DFT results

According to GGA-PBEsol, AlGa3As3Sb (space group Amm2) has a Hill-averaged shear modulus GH of 38.35 GPa, a VRH-averaged elastic modulus E of 96.03 GPa, a Poisson's ratio (Voigt–Reuss–Hill average) of 0.252, a Vickers hardness (empirical model) of 5.791 GPa and a longitudinal sound velocity vl (polycrystalline) of 4.804 km s⁻¹.
According to PET-OMAD-S (machine-learned potential), GaAl2InAs2Sb2 (space group Pm) has a Hill-averaged shear modulus GH of 26.98 GPa, a VRH-averaged elastic modulus E of 69.44 GPa, a Γ-point frequency of the computational cell's topmost phonon branch of 343.7 cm-1, an InGa3As2Sb2–InAl3As2Sb2 mixing energy (Pm endmembers as reference) of 3.700 meV/atom, a Poisson's ratio (Voigt–Reuss–Hill average) of 0.287 and a Vickers hardness (empirical model) of 4.074 GPa.